First-principles data

1. (001) face of monoclinic HfO2, reconstructed while bare and then modified by replacing O with 2 F at 5.7 per nm², recoil ejection of F from the surface, outermost F atom with 1 F-Hf bond to the surface, recoil along the outward surface normal, 1.06 nm² cell, 0 K: RPBE on r2SCAN geometries (remark: not checked against measurements) E_removal (neutral F to infinite separation, unrelaxed) 6.98 eV
2. clean Mo(100) + 2.5 S/nm², recoil ejection of Mo from the surface, kick along the outward normal to Mo, 9 Mo-Mo and 1 Mo-S bonds to the surface, 0.98 Å below the highest atom, 0.79 nm² cell at 0 K: PBEsol on r2SCAN geometries (remark: the same calculation in r2SCAN missed its lab check on differences between elements' cohesive energies) E_removal (neutral Mo to infinite separation, unrelaxed) 8.27 eV
3. monolayer of MoS2 with S replaced by Cl at 1.4 per nm², recoil ejection of MoCl from the surface, MoCl with its shared ligands kicked outward normal to the surface, its Mo bonded to 5 surface S atoms and its Cl atoms making 2 bonds to surface Mo, Mo 1.77 Å under the uppermost atom, 1.40 nm², 0 K: PBEsol on r2SCAN geometries (remark: not checked against measurements) energy required to fully detach neutral MoCl without re-optimisation of either fragment 12.44 eV
4. clean wurtzite ZnO(10-10) surface, recoil ejection of O from the surface, 25° off-normal (outward) kick at a random open azimuth on the outermost O atom, 3-fold O-Zn bonded to the surface, 1.34 nm² surface cell at 0 K: RPBE on r2SCAN geometries (remark: not checked against measurements) E_removal (neutral O to infinite separation, unrelaxed) 5.47 eV